First-principles data

[r²SCAN+rVV10] tetragonal In4GaBr5 [I4/m, no. 87]: nearest neighbours (Ga–Br) = 3.03 Å, nearest neighbours (In–Br) = 3.07 Å
[DFT-r2SCAN] orthorhombic Zr2Ir2Al [Immm, no. 71]: nearest neighbours (Ir–Al) = 2.52 Å, nearest neighbours (Zr–Ir) = 2.77 Å
[DFT-r2SCAN] rhombohedral MnNi4Al3 [R-3m, no. 166]: nearest neighbours (Ni–Al) = 2.47 Å, nearest neighbours (Mn–Ni) = 2.49 Å
[DFT-r2SCAN] rhombohedral LiY3Tl4 [R-3m, no. 166]: nearest neighbours (Y–Tl) = 3.12 Å, nearest neighbours (Li–Tl) = 3.19 Å
[DFT-r2SCAN] hexagonal PdZn15 [P-6m2, no. 187]: nearest neighbours (Zn–Zn) = 2.64 Å, nearest neighbours (Pd–Zn) = 2.66 Å
[r²SCAN+U] monoclinic Sr4TiMo3O12 [P2/m, no. 10]: nearest neighbours (Ti–O) = 1.94 Å, nearest neighbours (Mo–O) = 1.98 Å, nearest neighbours (Sr–O) = 2.60 Å
[DFT-r2SCAN] orthorhombic MgPdCuAu [Pmmm, no. 47]: nearest neighbours (Cu–Au) = 2.71 Å, nearest neighbours (Mg–Pd) = 2.71 Å
[r²SCAN+U+rVV10] monoclinic Rb2NaVI6 [C2/m, no. 12]: nearest neighbours (V–I) = 2.78 Å, nearest neighbours (Na–I) = 3.07 Å, nearest neighbours (Rb–I) = 3.67 Å